| Compound | Space group | System | Method | Remark | Result | measured |
|---|---|---|---|---|---|---|
| YScInN3 | P3m1 | neutral In-on-Sc antisite (site 1 of 2), 36-atom cell | r2SCAN+rVV10 | - | calculated widest gap near the Fermi level 1.544 eV; calculated gap between filled and empty levels 1.544 eV | - |
| GeBi2Te4 | R3m | two-dimensional structure, number of layers: 1 | rev-vdW-DF2 | - | formation energy -0.12 eV/atom | - |
| WMo3S8 | Pmm2 | neutral molybdenum on the sulfur site (site 3 of 4), simulation box of 24 atoms | rev-vdW-DF2 | - | net spin moment of the cell 2.001 μB; largest spin moment on one atom 1.601 μB | - |
| Sn2GeSiO8 | C2/m | - | DFT-PBE | - | volume 10.7 Å³/atom | - |
| HfSiC2 | P3m1 | - | DFT-PBE | - | lattice constant a 3.319 Å; lattice constant c 11.12 Å | - |
| AlB3N4 | Pm | neutral hydrogen interstitial, supercell size: 32 atoms, reference: pure elements | DFT (LDA) | doubtful: it includes the strain energy of another functional's geometry | formation energy 2.30 eV | - |
| HfTiO4 | P2/c | (001) surface, 7.7 Å film | DFT-PBE | - | ionization potential 6.07 eV | - |
| zincblende zinc(II) selenide | - | neutral lithium interstitial, supercell of 32 atoms, under selenium-rich conditions | DFT-PBEsol | - | formation energy 0.63 eV | - |
| Al4PAs2Sb(11-20) surface | P3m1 | 6.1-Å-thick slab | DFT-PBE | - | surface energy 0.60 J/m2 | - |
| SrCaF4 | P4/mmm | - | PBE+D3(BJ) | - | shear modulus (Hill average) 34.33 GPa; Young's modulus (Hill average) 89.01 GPa; elastic constant C11 118.2 GPa; elastic constant C12 55.76 GPa; elastic constant C13 42.25 GPa; elastic constant C33 138.8 GPa | - |
| TaWMo | Fmm2 | - | DFT-PBE | doubtful: it includes the strain energy of another functional's geometry | formation energy -0.07 eV/atom | - |
| GaAlAsBi | R3m | - | DFT-PBEsol | - | density of states within about 0.4 eV of the Fermi level 0.065 states/eV per atom | - |
| Hf3TaSe7Te | P3m1 | neutral selenium vacancy (site 2 of 7), supercell size: 36 atoms, reference: pure elements | SevenNet-l3i5 (machine-learned potential) | doubtful: it includes the strain energy of another functional's geometry | formation energy 2.37 eV | - |
| TaMoCo6 | P-6m2 | nickel dopant on a cobalt site (site 2 of 2), 1/18 substitution | PW91 | - | density of states within about 0.4 eV of the Fermi level 0.947 states/eV per atom; spin polarisation near the Fermi level -0.20 %; net spin moment of the cell 0.218 μB; largest spin moment on one atom 0.019 μB | - |
| β-Si3N4 | P63/m | (0001) surface, 5.8 Å film | hybrid DFT (HSE06) | - | electron affinity 3.37 eV | Si3N4 (amorphous): electron affinity = 2.1 eV |
| cubic GeTe | Fm-3m | (100) surface, 18.0 Å film | SevenNet-l3i5 (machine-learned potential) | doubtful: the cells may differ in a second way, such as a distortion that only some of them made, so their differences needn't come from the stated change | surface energy 0.14 J/m2 | - |